| Compound | Case | Theory | Largest displacement in the slab (as the AlBr comes clear) [Å] |
|---|---|---|---|
| (110) surface of aluminum, initially bare, with 6.7 bromine atoms added per square nanometer | recoil ejection of AlBr from the surface, AlBr with its shared ligands kicked outward normal to the surface, its Al bonded to 7 surface Al and 1 surface Br atoms, its Br atoms making 1 bonds to surface Al, Al 2.24 Å under the uppermost atom, 0.90 nm², 0 K, one run at 3.651 eV recoil | r2SCAN molecular dynamics | 0.61 |